According to HSE06 hybrid DFT, Hf1 O2 in Pmn2₁ has a cell parameter a of 3.404 Å, a lattice parameter b of 5.124 Å, a crystal density of 10.64 g/cm^3 and a shortest interatomic distance d_min of 2.055 Å. Experimentally, Hf1 O2 (phase not stated) has a density of 10.2 g/cm³. At the PBEsol+D3 level, Cs3 Na1 Te4 in Immm (remark: doubtful: the gap is so narrow that the bands may be crossed or inverted) shows a calculated band gap E_g of 0.13 eV. At the PBEsol+DMFT level, a neutral Zr-on-Hf antisite in Hf3Zr3NiSb2 in P31m (27-atom cell) shows a max. long-lived d moment (PM state) of 0.053 Bohr magnetons and a maximum short-time (τ = 0) d-shell moment of 1.079 Bohr magnetons. According to HSE06 hybrid DFT, a La-on-Sr substitution (LaSr) (12-fold site) in Ge2 Pt4 Sr3 in C2/m (1 in 9) has a DOS within ~0.4 eV of E_F of 0.332 states/eV per atom. At the AM05 level, La2Pd5Ge2 in P4/mmm shows a DOS within ~0.4 eV of E_F of 0.474 states/eV per atom. According to TM, a Bi-on-W substitution (BiW) in Ge2 W1 in I4/mmm (1 in 9) has a DOS within ~0.4 eV of E_F of 0.299 states/eV per atom. At the BEEF-vdW level, an atomically thin sheet of Br1 Po1 Rh1 in C2/m (3 layers) shows a CBM depth below vacuum of 4.43 eV. At the DFT (PBEsol) level, a film, in (100) orientation, of Nb1 Pd8 (about 8 Å thick ({110} on the underlying cubic axes), with Pt for the outermost Pd) shows a calculated band gap E_g of 0.00 eV.